Calculated properties

the reaction C2H2* + O* → CHC* + OH* on Rh(211) | rev-vdW-DF2 | dTS(C-H), breaking bond 1.44 Å | r(H···O) of the newly forming bond in the transition structure 1.17 Å | ν‡ (magnitude of the imaginary frequency, fixed slab) 1204 cm^-1 | net Bader charge of the adsorbate at the transition state -0.94 e | ΔZPE‡ (forward) -0.15 eV
CHC(O)CHCC(C)CC + O → CCC(C)CCHC(C)O + OH reaction with all species adsorbed on Ru(10-11) | rev-vdW-DF2 | dTS(C-H), breaking bond 1.38 Å | r(H···O) of the newly forming bond in the transition structure 1.29 Å | ν‡ (magnitude of the imaginary frequency, fixed slab) 1628 cm^-1 | net Bader charge of the adsorbate at the transition state -2.82 e | ΔZPE‡ (forward) -0.15 eV
reaction iPr-dad* → CH3CH(CH3)NCHCNCH(CH3)CH3* + H* on Si-terminated CoSi2(111), iPr-dad: 1,4-diisopropyl-1,4-diazabutadiene | rev-vdW-DF2 (remark: the barrier may be too low, as DFT didn't follow the whole path) | dTS(C-H), breaking bond 1.57 Å | ν‡ (magnitude of the imaginary frequency, fixed slab) 533 cm^-1 | net Bader charge of the adsorbate at the transition state -1.39 e | ΔZPE‡ (forward) -0.19 eV
elementary step cyclo[CH(O)CHCH2CH2CHCH]* → cyclo[CH(O)CHCH2CHCHCH]* + H* on the Ir(211) surface | rev-vdW-DF2 | dTS(C-H), breaking bond 1.40 Å | ν‡ (magnitude of the imaginary frequency, fixed slab) 633 cm^-1 | net Bader charge of the adsorbate at the transition state -0.50 e | ΔZPE‡ (forward) -0.15 eV
the reaction CH3C(CH)OH* → CH3C(C)OH* + H* on Ru/Si-terminated CsCl-type RuSi(110) | rev-vdW-DF2 | dTS(C-H), breaking bond 1.55 Å | ν‡ (magnitude of the imaginary frequency, fixed slab) 739 cm^-1 | net Bader charge of the adsorbate at the transition state -0.87 e | ΔZPE‡ (forward) -0.09 eV
CH3CH2CH3* dissociation to CH3CH2CH2* + H* on the TiN(100) surface exposing both N and Ti | rev-vdW-DF2 | dTS(C-H), breaking bond 1.64 Å | ν‡ (magnitude of the imaginary frequency, fixed slab) 786 cm^-1 | net Bader charge of the adsorbate at the transition state -0.14 e | ΔZPE‡ (forward) -0.15 eV
*CH3NH → *CH2NH + *H over Cu(111) | rev-vdW-DF2 | dTS(C-H), breaking bond 1.58 Å | ν‡ (magnitude of the imaginary frequency, fixed slab) 944 cm^-1 | net Bader charge of the adsorbate at the transition state -0.37 e | ΔZPE‡ (forward) -0.18 eV
MoSi2(10-11) surface reaction CH3CHCH* → CH2CHCH* + H* (hexagonal crystal structure, Si-terminated slab) | rev-vdW-DF2 | dTS(C-H), breaking bond 1.67 Å | ν‡ (magnitude of the imaginary frequency, fixed slab) 798 cm^-1 | net Bader charge of the adsorbate at the transition state -1.20 e | ΔZPE‡ (forward) -0.17 eV
C5H6(ad) → C5H5(ad) + H(ad) on TaSi2(10-12) (Si-terminated) | rev-vdW-DF2 (remark: a much lower path may exist) | dTS(C-H), breaking bond 1.43 Å | ν‡ (magnitude of the imaginary frequency, fixed slab) 746 cm^-1 | net Bader charge of the adsorbate at the transition state -0.74 e | ΔZPE‡ (forward) -0.16 eV
the reaction Me-amd* → CH3NC(CH3)NCH2* + H* on Ni(111), Me-amd: N,N'-dimethylacetamidinate | rev-vdW-DF2 | dTS(C-H), breaking bond 1.52 Å | ν‡ (magnitude of the imaginary frequency, fixed slab) 981 cm^-1 | net Bader charge of the adsorbate at the transition state -0.50 e | ΔZPE‡ (forward) -0.17 eV
cyclo[CH2CH2CH2CH2CH](a) → cyclo[CH2CH2CH2CHCH](a) + H(a) step on a NiSi2(111) slab with Si termination | rev-vdW-DF2 | dTS(C-H), breaking bond 1.98 Å | ν‡ (magnitude of the imaginary frequency, fixed slab) 420 cm^-1 | net Bader charge of the adsorbate at the transition state -0.67 e | ΔZPE‡ (forward) -0.19 eV
scission of CH2CH* into C2H2* and H* on Si-terminated MnP-type RhSi(011) (cell axes ordered b < a < c) | rev-vdW-DF2 | dTS(C-H), breaking bond 1.76 Å | ν‡ (magnitude of the imaginary frequency, fixed slab) 602 cm^-1 | net Bader charge of the adsorbate at the transition state -1.45 e | ΔZPE‡ (forward) -0.15 eV
c-[C(CHCH3)CHCHCHCHCH]* + O* → c-[C(CHCH2)CHCHCHCHCH]* + OH* on Mo(110) | rev-vdW-DF2 | dTS(C-H), breaking bond 1.61 Å | r(H···O) of the newly forming bond in the transition structure 1.20 Å | ν‡ (magnitude of the imaginary frequency, fixed slab) 1224 cm^-1 | net Bader charge of the adsorbate at the transition state -2.15 e | ΔZPE‡ (forward) -0.14 eV
cyclo[C(CHCH)CHCHCHCH](a) → cyclo[C(CHC)CHCHCHCH](a) + H(a) step on a RuAl(100) slab with Al termination | rev-vdW-DF2 | dTS(C-H), breaking bond 1.82 Å | ν‡ (magnitude of the imaginary frequency, fixed slab) 702 cm^-1 | net Bader charge of the adsorbate at the transition state -2.83 e | ΔZPE‡ (forward) -0.17 eV
the reaction CH3N(C)CH2CH2NCH2* → CH3N(C)CH2CH2NCH* + H* on Al/Ni-terminated NiAl(110) | rev-vdW-DF2 | dTS(C-H), breaking bond 1.60 Å | ν‡ (magnitude of the imaginary frequency, fixed slab) 755 cm^-1 | net Bader charge of the adsorbate at the transition state -2.08 e | ΔZPE‡ (forward) -0.15 eV
the reaction cyclo[CH2CH2CH2CH2CH2CH2]* → cyclo[CH2CH2CH2CH2CH2CH]* + H* on Mo/N-terminated β-Mo2N(001) | rev-vdW-DF2 | dTS(C-H), breaking bond 1.59 Å | ν‡ (magnitude of the imaginary frequency, fixed slab) 932 cm^-1 | net Bader charge of the adsorbate at the transition state -0.38 e | ΔZPE‡ (forward) -0.16 eV